Fe3TlCd2 (P4/mmm, tetragonal) | GGA-PBEsol | bulk modulus K: 108 GPa
Cu3Pd3C2 (R32, rhombohedral) | PET-OMat-S (machine-learned potential) | bulk modulus K: 104 GPa
Na2Ag2GeSn (P-6m2, hexagonal) | SevenNet-l3i5 (machine-learned potential) | bulk modulus K: 43 GPa
Ta2MnIn (P4/mmm, tetragonal) | r²SCAN | bulk modulus K: 170 GPa